First-principles data

Task: estimate the HSE06 result for a lutetium substitutional on hafnium complexed with a silicon substitutional on hafnium in baddeleyite-type HfO$_{2}$.
Answer: binding energy of the complex (positive = bound) for Lu$_{\mathrm{Hf}}^{1-}$ + Si$_{\mathrm{Hf}}^{1+}$ -> (Lu$_{\mathrm{Hf}}$-Si$_{\mathrm{Hf}}$)$^{0}$ 0.64 eV and binding energy of the complex (positive = bound) for Lu$_{\mathrm{Hf}}^{1-}$ + Si$_{\mathrm{Hf}}^{0}$ -> (Lu$_{\mathrm{Hf}}$-Si$_{\mathrm{Hf}}$)$^{1-}$ 0.36 eV